DFT results

With PBEsol ΔSCF on r2SCAN+rVV10 geometries, we obtain for a C atom (bonded to 3 H and C) of intact adsorbed BuSH on fluorinated (1̄11) surface of monoclinic HfO₂ with 18.3 F atoms per nm² (surface coverage 0.76 nm⁻²) (remark: not checked against measurements; the surface is metastable, as it has a lower form; a bond of the surface opens) a core-level C 1s binding-energy shift (relative to C bonded to 3 H and C in gaseous BuSH) of -0.36 eV. With r2SCAN ΔSCF on r2SCAN+rVV10 geometries, we obtain for a C atom (in a molecule with no bond to the surface; bonded to 3 H and C; one of 4 alike) of intact adsorbed Pd(acac)2 on α-cristobalite SiO2(101) with 4.9 single silanols per nm² (coverage 0.61 per nm²) (remark: not checked against measurements) a core-level C 1s binding-energy shift (relative to C bonded to 3 H and C in gaseous Pd(acac)2) of 0.15 eV, an initial-state part of the C 1s shift (relative to C bonded to 3 H and C in gaseous Pd(acac)2) of 0.71 eV and a final-state (screening) part of the C 1s shift (relative to C bonded to 3 H and C in gaseous Pd(acac)2) of -0.56 eV. With HSE06 ΔSCF on r2SCAN+rVV10 geometries, we obtain for a C atom (in C5H8O2; bonded to 3 H and C; one of 2 alike) of reacted acetylacetone (enol) (inserted into a surface Si-Si bond) on Si(100)-(2×1) with one OH and one H coadsorbed on each dimer in a non-alternating arrangement along the row (surface coverage 0.85 nm⁻²) (remark: not checked against measurements; the surface is metastable, as it has a lower form; other products may be lower) a C 1s chemical shift relative to C bonded to 3 H and C in gas-phase Hacac, mean of 2 such atoms of -2.05 eV. With HSE06 ΔSCF on r2SCAN+rVV10 geometries, we obtain for a C atom (in C9H21O3Ti; bonded to H, O and 2 C; C-O 1.42 Å, C-C 1.52 Å) of the adsorbed product of the step Ti(OiPr)4 → Ti(OiPr)3* + OiPr* on pristine (101̄0)-oriented slab of wurtzite-phase ZnO (surface coverage 0.75 nm⁻²) (remark: not checked against measurements; the product may have lower forms) a core-level C 1s binding-energy shift (relative to C bonded to H, O and 2 C in gaseous Ti(OiPr)4) of 0.68 eV. Calculations on a C atom (bonded to 3 H and Al; one of 2 alike) of intact adsorbed AlMe2(OiPr) on a-Al₂O₃ (7.2 F/nm²) (surface coverage 0.90 nm⁻²) with PBEsol ΔSCF on r2SCAN+rVV10 geometries (remark: not checked against measurements; one small patch, and a learned potential made the glass; the surface is metastable, as it has a lower form; a bond of the surface opens) yield a C 1s core-level shift (CLS) referenced to C coordinated by 3 H and Al in the free Al(CH3)2(OiPr) molecule of -0.51 eV. With PBEsol ΔSCF on r2SCAN+rVV10 geometries, we obtain for a C atom (in C5HF6O2, which has no bond to the surface; bonded to 3 F and C; one of 2 alike) of reacted hexafluoroacetylacetone (enol) (split into C5HF6O2 (with no bond to the surface) and H (on N)) on β-Si3N4(0001) with 6.0 NH2 and 6.0 NH per nm² (coverage 0.67 per nm²) (remark: not checked against measurements; other products may be lower) a ΔBE(C 1s) relative to the C bonded to 3 F and C in gaseous hfacH, average of 2 such atoms of -2.95 eV. With r2SCAN ΔSCF, we obtain for a vanadium atom occupying a Si lattice site complexed with a Be atom occupying a Si lattice site in 4H-carborundum (4H polytype, charge -1, on the Si site with 4 C at 1.88 to 1.89 Å and the Si site with 4 C at 1.89 to 1.90 Å, atom: C with 1 V at 1.83 Å, 2 Si at 1.85 to 1.86 Å and 1 Be at 2.05 Å, 1.8 Å from the defect) (remark: such values missed their lab check) a ΔE_B(C 1s) relative to the same site in the perfect lattice of -0.94 eV, a C 1s XPS chemical shift vs. the mean of all carbon sites in the defect-free crystal of -0.97 eV, a C 1s BE shift due to initial-state effects, relative to the same lattice site in the pristine bulk of -0.52 eV and a final-state term of the C 1s CLS (referenced to the equivalent site in the defect-free bulk) of -0.42 eV. With r2SCAN ΔSCF on r2SCAN+rVV10 geometries, we obtain for a C atom (bonded to H and 2 C, and to Ru of the surface; C-C 1.44 to 1.46 Å, C-surface Ru 2.24 Å) of intact adsorbed Ru(acac)3 on bare Ru(0001) (coverage 0.63 per nm²) (remark: not checked against measurements; partly dissociated, with a bond stretched by over 18%) a shift in C 1s core ionisation energy (binding energy plus adsorbate-free surface work function) relative to carbon attached to 4 H in CH₄ gas of -1.56 eV, a C 1s binding-energy shift excluding final-state relaxation, with the pre-adsorption surface work function added (reference: C bonded to 4 H in gas-phase CH₄) of 2.63 eV and a final-state (FS) term of the C 1s CLS (ref. C bound to 4 H in CH₄ gas, adsorbate-free surface WF added) of -4.19 eV. With PBEsol ΔSCF on r2SCAN+rVV10 geometries, we obtain for a C atom (bonded to 2 F and C, and to Ge of the surface; C-F 1.37 Å, C-C 1.50 Å, C-surface Ge 2.05 Å) of intact adsorbed hexafluorobutadiene on p(2×2) asymmetric-dimer reconstruction of clean Ge(100) (surface coverage 0.78 nm⁻²) (remark: not checked against measurements) a C 1s binding energy shift relative to C bonded to 2 F and C in gas-phase C₄F₆ of -2.92 eV. With r2SCAN ΔSCF on r2SCAN+rVV10 geometries, we obtain for a C atom (bonded to H and 2 C, and to 3 W of the surface) of intact adsorbed tricarbonyl(1,3-cyclohexadiene)ruthenium on bare (110)-oriented tungsten surface (surface coverage 0.88 nm⁻²) (remark: not checked against measurements; partly dissociated, with a bond stretched by over 18%) a core-level C 1s binding-energy shift (relative to C bonded to H, 2 C and Ru in gaseous Ru(chd)(CO)3, 1.43, 1.51 and 2.22 Å from its heavy neighbours, after adding the adsorbate-free surface's work function) of -0.35 eV, an initial-state part of the C 1s shift (relative to C bonded to H, 2 C and Ru in gaseous Ru(chd)(CO)3, 1.43, 1.51 and 2.22 Å from its heavy neighbours, after adding the adsorbate-free surface's work function) of 2.08 eV and a final-state (screening) part of the C 1s shift (relative to C bonded to H, 2 C and Ru in gaseous Ru(chd)(CO)3, 1.43, 1.51 and 2.22 Å from its heavy neighbours, after adding the adsorbate-free surface's work function) of -2.43 eV. With PBEsol ΔSCF on r2SCAN+rVV10 geometries, we obtain for a C atom (in C2H6N; bonded to 3 H and N; one of 2 alike) of reacted HfCp(NMe2)3 (split into C9H17HfN2 (on Mo and O) and C2H6N (on Mo)) on 0.5 ML O(3-fold hollow)/Mo(110)-(2×1) (surface coverage 0.89 nm⁻²) (remark: not checked against measurements; other products may be lower) a chemical shift ΔE_b of the C 1s core level, vacuum-referenced by adding the adsorbate-free surface's work function, relative to C bound to 3 H and N in an isolated HfCp(NMe2)3 molecule of -0.40 eV. Calculations on a C atom (in C6H18N3Ti; bonded to 3 H and N; one of 6 alike) of the adsorbed product of the step Ti(NMe2)4 → Ti(NMe2)3* + NMe2* on bare (111)-oriented platinum surface (surface coverage 0.94 nm⁻²) with PBEsol ΔSCF on r2SCAN+rVV10 geometries (remark: not checked against measurements; the program warned about the relaxation's electronic state; the product may have lower forms) yield a core-level C 1s binding-energy shift (relative to C bonded to 3 H and N in gaseous Ti(NMe2)4, a mean over 8 such atoms, after adding the adsorbate-free surface's work function) of 0.19 eV. With HSE06 ΔSCF on r2SCAN+rVV10 geometries, we obtain for a C atom (in C2H8N, which has no bond to the surface; bonded to 3 H and N; one of 2 alike) of reacted HNMe2 (turned into C2H8N (with H from the slab, with no bond to the surface)) on zinc-blende ZnS(110), with one H2S for each top Zn, a third of them split into SH and H (coverage 0.82 per nm²) (remark: not checked against measurements; the surface is metastable, as it has a lower form; other products may be lower) a C 1s BE shift from C bonded to 3 H and N in gas-phase Me2NH of 0.23 eV.